With r²SCAN, we obtain for HfNiIrZn (I-4m2) an interband ε2 (0.5 eV) of 24, an interband ε2 (0.75 eV) of 33, an interband ε2 (1 eV) of 31, an interband ε2 (1.25 eV) of 27, an interband ε2 (1.5 eV) of 25 and an interband ε2 (2 eV) of 19. Calculations on Y3Cu2Ge4 (C2/m) with r²SCAN yield a field gradient Vzz (Cu) of 2.94 ×10²¹ V/m², a field gradient's asymmetry (Cu) of 0.51, a quadrupole coupling size (Cu) of 15.6 MHz and a highest NQR line (Cu) of 8.15 MHz. Calculations on PdPtGa (Pnma) with r²SCAN yield a mean interband ε2 from 800 to 2500 nm of 36. With r2SCAN+rVV10 shifted to the HSE06 gap, we obtain for HgI3 (C2) a theoretical onset above band gap of 0.10 eV, an onset of direct absorption at 10 per μm of 2.67 eV, a direct absorption at 589 nm of 0.00 per μm and an efficiency of an ideal solar cell 0.5 μm thick by direct absorption of 11.9 %. With r²SCAN, we obtain for Mg4NiAg (P4/mmm) a nearest neighbours (Mg–Ni) of 2.66 Å and a nearest neighbours (Mg–Ag) of 2.83 Å. With r²SCAN, we obtain for CoV4S8 (P63/mmc) a mean Bader charge (Co) of 0.93 e, a mean Bader charge (V) of 1.46 e and a mean Bader charge (S) of -0.85 e. Calculations on Zr6MoIn (R-3) with r²SCAN yield a permittivity at 633 nm (ε1) of -3.2 and a permittivity at 633 nm (ε2) of 25. Calculations on NaLi2PuCl6 (R3) with r²SCAN yield a volume of 23.7 Å³ per atom. With r2SCAN+rVV10, we obtain for TlCeTe2 (R-3m) an electron density of states mass of 21 m_e, an effective density of conduction states at 300 K of 2.4e+21 per cm³, a distance to the next conduction band of its spin of 0.00 eV, a hole density of states mass of 27 m_e, an effective density of valence states at 300 K of 3.6e+21 per cm³ and a distance to the next valence band of its spin of 0.05 eV. Calculations on Ca2Ni (C2/m) with r2SCAN+rVV10 yield a field gradient Vzz (Ni) of -1.14 ×10²¹ V/m², a field gradient's asymmetry (Ni) of 0.04, a quadrupole coupling size (Ni) of 4.46 MHz and a highest NQR line (Ni) of 2.23 MHz. Calculations on Na2TmSbSe4 (P2/m) with r2SCAN+rVV10 yield a distance to the next valence band of 0.93 eV. Calculations on Y2Se3 (Fddd) with r2SCAN+rVV10 yield a mean Bader basin volume (Y) of 15.1 Å³ and a mean Bader basin volume (Se) of 37.4 Å³. With r2SCAN+rVV10 shifted to the HSE06 gap, we obtain for MgSbO2Br (P21/m) a refractive index at long wavelengths of 2.10, an electronic permittivity of 4.43, a refractive index at 589 nm of 2.18, a birefringence at long wavelengths of 0.142, a birefringence at 589 nm of 0.169 and a Abbe number of 21. With r2SCAN+rVV10 shifted to the HSE06 gap, we obtain for C18H18N8NiO2 (P-1) an onset of direct absorption at 1 per μm of 4.97 eV, a theoretical onset above band gap of 0.60 eV, an onset of direct absorption at 10 per μm of 5.40 eV, a direct absorption at 589 nm of 0.00 per μm and an efficiency of an ideal solar cell 0.5 μm thick by direct absorption of 0.0 %. With r²SCAN, we obtain for TiNiC (P-62m) a colour CIELAB (L*) of 73, a colour CIELAB (a*) of 3, a colour CIELAB (b*) of -3 and a colour CIELAB (C*) of 5. With r²SCAN, we obtain for Rh6In2C (P4/mmm) a unscreened plasma energy of free electrons of 4.07 eV, a least unscreened plasma energy over polarisations of 3.68 eV, a lowest plasmon of 20.62 eV, a plasmonic quality −ε1/ε2 at 633 nm of 0.36, a sunlight absorbed by an opaque piece of 36 % and a daylight through a 10 nm film of 21 %.